Calculated properties

Calculations on MoF6 adsorbed on a full inhibitor layer of (dimethylamino)trimethylsilane (bound by SiMe3(NMe2) + H* → SiC3H9* + C2H7N; 2.8 per nm²), less one molecule per cell, on amorphous SiO2 with 4.1 OH per nm² (1.45 nm² cell) with transition-state theory on r²SCAN+rVV10 (remark: not checked against measurements; one patch of a glass that a learned potential made; the slab has a lower form; with estimated vibrations) yield a common logarithm of k_des in s⁻¹ for the molecularly adsorbed species leaving intact at 250 °C of 12.7.